With r2SCAN, we obtain for an O atom (neighbours Ga at 1.92 Å (which has 6 O), In at 2.19 Å (5 O), In at 2.22 Å (6 O), In at 2.27 Å (6 O); 3.49 Å from the defect) at an O vacancy holding one H (charge +1; as H on metal; the missing O was bonded to 2 In and 2 Ga; nearest metals In at 1.9 Å, Ga at 2.0 Å, In at 2.1 Å, Ga at 2.9 Å and Ga at 3.6 Å) in amorphous In-Ga oxide (In:Ga = 2:1) (remark: such values missed their lab check; a learned potential made the glass; includes a lasting rearrangement of the glass) a NQCC C_Q for ¹⁷O of -1.34 MHz and an EFG asymmetry parameter η of 0.80.
Calculations on the reaction Sc(CH3COO)2* + CH3COOH(g) → Sc(CH3COO)3* + H* (on O) at a top Sc atom (originally bonded to 5 O) on bare bixbyite Sc2O3(111) surface (1.67 nm^2 surface supercell) with rev-vdW-DF2//r2SCAN+rVV10 (remark: not checked against measurements; a state may be metastable) yield a reaction energy ΔE for taking up the ligand of -1.65 eV.
Calculations on a silicon dopant on a zirconium site next to a silicon dopant on a zirconium site in baddeleyite (zirconium dioxide) (charge 0, C1 symmetry, atom: the defect's Si with the longer distance to its nearest O, with 6 O as neighbours) with r2SCAN yield an Einstein wavenumber ν̃_E in the stiffest direction with the remaining atoms held fixed of 489 1/cm, a single-atom vibrational frequency along the axis of intermediate stiffness with all other atoms frozen of 463 1/cm and an Einstein-oscillator wavenumber ν̃_E for one atom vibrating along its axis of smallest force constant in an otherwise rigid lattice of 398 1/cm.
Calculations on the product complex of the gas-phase reaction MoOCl4 + Si(OH)3(Si(OH)3) → MoO(Si(OH)3)Cl3 + SiCl(OH)3 (singlet; second reactant: a molecular model of an oxygen vacancy, which is an Si-Si bond; surface modeled: silica) with PW6B95-D3(BJ)//ωB97X-D3(BJ) (remark: not checked against measurements) yield a relative enthalpy at 298 K (vs. separated reactants) of -159.1 kJ/mol.
With LAK ΔSCF on r2SCAN geometries, we obtain for a Zn atom (neighbours O at 1.90, 2.07 and 2.08 Å; H at 1.57 Å; nearest metal In at 3.07 Å; 1.57 Å from the defect) at an O vacancy holding one H (charge -1; as H on metal; the missing O was bonded to 3 In and 1 Zn; nearest metals In at 2.0 Å, In at 2.0 Å, Zn at 2.3 Å, In at 2.7 Å and Zn at 3.2 Å) in amorphous In-Ga-Zn oxide (In:Ga:Zn = 4:2:3) (remark: not checked against measurements; a learned potential made the glass; it may ionize in a larger cell; metals trap two of the electrons, and in HSE06 such forms are almost never as stable as charge +1; without the cell's charged background, about 0.2 eV higher per unit of positive charge) a ΔBE(Zn 2p) relative to the Zn mean in the defect-free film of -0.18 eV.
Calculations on the reaction O-H* + O-AlMe(OiPr)* → (O)2Al(OiPr)* + CH4 (later ligand exchange; following O-H* + AlMe2(OiPr) → O-AlMe(OiPr)* + CH4; the grafted Al is bonded to one O and one OH of the surface) on Si(100)-(2×1), with one OH and one H on each dimer, and every OH on the same side of the row (1.18 nm² cell) with RPBE//r2SCAN+rVV10 (remark: r2SCAN+rVV10 missed its lab check on barriers) yield an activation energy of 0.74 eV and a barrier of the reverse reaction (largest minimum-to-saddle energy rise) of 1.49 eV.
With LAK on r2SCAN geometries, we obtain for Ce-doped Zn2SnO4 (P4122), 12.5% Ce_Zn, 3.1×10²¹ cm⁻³ (ordered neutral dopants, site CN = 4 (O neighbors), undoped-host lattice (r2SCAN), w/o SOC) (remark: the same calculation in HSE06 missed its lab check) a Fermi level position above the VBM of 4.225 eV and an upward shift of the absorption onset energy of 1.960 eV.
With RPBE, we obtain for a single Hf adatom on bare TiN(111), ending in Ti (remark: the same calculation in r2SCAN+rVV10 missed its lab check on barriers; the program warned about an electronic state; the slab's magnetism may be an artefact) a lowest hopping diffusion barrier of 0.147 eV.